Within rev-vdW-DF2//r²SCAN+rVV10, the etch step H2O2(g) → H2O (near the surface, with no covalent bond to it) + O (on the site's own Si and its neighbour Si), with the surface's Si-Si (the named bond) parted (the first reaction of H2O2 near the Si-Si dimer bond of (*O)(*Si)(*SiH)SiH; O inserted in one of its back bonds) on Si(100)-(2×1), with one H on each dimer atom (1.18 nm² cell) (remark: not checked against measurements) is found to have an adsorption energy before reaction (negative if bound) of -0.31 eV and a reaction energy (from the separated reactants to the product) of -5.47 eV.

Within r²SCAN+rVV10, the reaction O-SiMe3* + O3 → O-SiMe2(CH2-OOOH)* (oxidant's insertion; following O-H* + SiMe3(NMe2) → O-SiMe3* + HNMe2; the grafted Si is bonded to one O of the surface) on α-cristobalite SiO2(101) with 4.9 single silanols per nm² (1.63 nm² cell) (remark: not checked against measurements) is found to have an adsorption energy before reaction (negative if bound) of -0.36 eV, a reaction energy (from the separated reactants to the product) of -1.97 eV and a reaction energy (from the separated reactants to the product, at the best site found) of -2.16 eV.